## O vacancy with 2 added F atoms near the amorphous Al₂O₃/amorphous InGaZnO₄ interface, depth in a-InGaZnO₄ = 2.5 Å, relative to interface 2
r2SCAN results
remark: one site in one model; a nearby site is lower; a lower state of another sort isn't counted; a lower structure may be missing; not checked against measurements
binding energy (positive if bound) relative to 2 free F atoms (Fermi level at the VBM of amorphous InGaZnO4): 6.62 eV
binding energy (positive if bound) relative to 2 free F atoms (Fermi level at mid-gap of amorphous InGaZnO4): 8.13 eV

## aqueous reaction H2O + SiH3(OSiH3) → SiH3(OH) + SiH3(OH), solutes in molecular (undissociated) form, 1 M in pure water, implicit solvation only
ωB97M-V/C-PCM//B3LYP-D4 results
remark: checked against only a few measurements
Gibbs energy of reaction at 25 °C: 7.0 kJ/mol

## AlHCl₂(ads) → AlHCl(ads) + Cl(ads) on Al-terminated RuAl(100)
rev-vdW-DF2 results
Al-Cl distance in the transition state (breaking bond): 3.40 Å
magnitude of the transition state's imaginary frequency (rigid slab): 38 cm-1
net Bader charge on the adsorbate in the transition state: -1.82 e
zero-point correction to the forward barrier: -0.03 eV

## m-HfO₂(001) on a-SiO₂, O atom (bonded to 2 Hf at 2.04 to 2.05 Å and 1 La at 2.29 Å; bonded to the added La; 2.0 Å into the monoclinic HfO2 from the interface) at an O vacancy with 2 La in place of 2 Hf beside it (charge -1; spin moment 1 μB; 0.9 Å into the monoclinic HfO2 from the interface) in a stack
HSE06 ΔSCF results
remark: atoms' shifts narrowly missed their lab check; one small model of the interface; the mean of any spin-split line; includes a wider rearrangement of the stack
core-level O 1s binding-energy shift (relative to the mean line inside the monoclinic HfO2 without the defect): -0.84 eV

## CF₂I⁻ formation through loss of neutral CF₃ in DEA to gaseous C₂F₅I, parent molecule: pentafluoroiodoethane
PBE0-D3(BJ)//ωB97X-D3(BJ) results
remark: not checked against measurements
thermochemical threshold energy at 0 K: 1.36 eV

## CH₃C(CH)N(a) → CH₃C(C)N(a) + H(a) on the Mo(321) facet
r²SCAN+rVV10//rev-vdW-DF2 results
remark: not checked against measurements
reaction energy (each species adsorbed separately): -0.37 eV

## amorphous indium gallium zinc oxide with an atomic ratio of In:Ga:Zn = 10:1:1, H atom (neighbours In at 1.81 Å (which has 4 O), In at 2.14 Å (5 O), In at 2.38 Å (5 O); nearest O at 2.43 and 2.78 Å) at an O vacancy holding one H (charge -1; as H on metal; the missing O was bonded to 4 In; nearest metals In at 2.2 Å, In at 2.2 Å, In at 2.2 Å, In at 2.3 Å and In at 3.6 Å)
r2SCAN results
remark: such values missed their lab check, which had only other elements; a learned potential made the glass; it may ionize in a larger cell; metals trap two of the electrons, and in HSE06 such forms are almost never as stable as charge +1
quadrupole coupling C_Q of ²H: 0.054 MHz
field-gradient asymmetry η: 0.30

## rearranged form of amorphous SiO2 with F, one impact of a neutral 25 eV H atom, incident along the normal, aimed at a point 0.1 Å from the highest Si atom, on a line that passes 0.89 Å from F 0.8 Å above the top and 0.10 Å from Si 0.4 Å below the top, slab at 0 K
r²SCAN molecular dynamics results
remark: one trajectory, not a mean; a learned potential made the glass
greatest recoil energy of any of the slab's F atoms: 0.62 eV

## 5-layer stack of WSe2 in AbA BcB CbC AcA CbC stacking, site order: bottom to top, uppercase = anion
HSE06 on r²SCAN+rVV10 geometries results
remark: not checked against measurements
mean electrostatic potential at layer 2's atoms minus layer 1's (from the bottom): -36.6 mV
mean electrostatic potential at layer 3's atoms minus layer 2's (from the bottom): 0.2 mV
mean electrostatic potential at layer 4's atoms minus layer 3's (from the bottom): 44.1 mV
mean electrostatic potential at layer 5's atoms minus layer 4's (from the bottom): -50.9 mV

## atomic Cl adlayer on Si/Ti-terminated Ti₅Si₃(0001), 1.44 nm² of surface per periodic cell
r²SCAN+rVV10//rev-vdW-DF2 results
remark: not checked against measurements; the surface itself rearranges; at best metastable in rev-vdW-DF2; run without spin, with rev-vdW-DF2's change with spin added; the program warned about an electronic state; may be far too high, as forms that rebuild the surface were set aside
mean formation energy per adsorbate (12.5 per nm², against Cl2(g)): -1.92 eV

## perovskite SrZrO3 with 4 Ca for Sr in 8 formula units, one quasi-random cell, stress-free, space group Pm, pseudocubic axes a ≤ b ≤ c
r²SCAN+rVV10 results
remark: not checked against measurements; the perovskite cell's tilts and polarity may come from its cation order
mean bond angle at the anions that join octahedra: 149.9 degrees
largest deviation of a cell angle from 90°: 1.2 degrees

## a-In-Ga-O (cation ratio In:Ga = 1:5), O atom (bonded to 2 In and 1 Ga; 2.66 Å from the defect) at interstitial H (charge -1; as a hydroxyl; nearest metals Ga at 2.5 Å, In at 2.5 Å, Ga at 2.5 Å, Ga at 2.8 Å and In at 2.9 Å)
LAK on r²SCAN geometries results
remark: such values missed their lab check; a learned potential made the glass; metals trap two of the electrons, and in HSE06 such forms are almost never as stable as charge +1
quadrupole coupling C_Q of ¹⁷O: 5.81 MHz